DFT results

Crystal  Space group  System  experiment  Theory  Remark  Electron-phonon resistivity at 300 K [μΩ cm]
Ti₃NbC₂N₂  P4mm  with the lattice vectors of Ti₃VC₂N₂  -  r2SCAN  doubtful  19
HfPt₂  Cmcm  -  -  r2SCAN  -  32
Ca₂PtAu  Amm2  -  -  r2SCAN  -  8
AuCu3  P63/mmc  -  AuCu3 (Pm-3m): resistivity = 5.5 μΩ cm (equilibrium atomic order at 150 C; measurement temperature not clearly stated)  PBEsol  -  4
BaCaMo₂N₂  P-4m2  -  -  PBEsol  -  23
Ta₂TiMo₃  P4/mmm  -  -  PBEsol  -  12
CaRhAl₅  P4/mmm  -  -  PBEsol  -  15
BaRhSi₃  I4mm  -  -  r2SCAN  -  28
Sc₄HfCu  P4/mmm  -  -  r2SCAN  -  103
Ir₇Ga  Fm-3m  -  -  PBEsol  -  9
NiCu5Sn2  Amm2  -  -  PBEsol  -  9
Ta2WV  P4/mmm  -  -  PBEsol  -  12
Ta₃Pd  Pm-3n  -  -  r2SCAN  -  96
Mo₂WAl  Fm-3m  -  -  r2SCAN  -  19
Pt₅In  P-62m  -  -  r2SCAN  -  26
Hf₄AlSiC₂  P-6m2  -  -  r2SCAN  -  32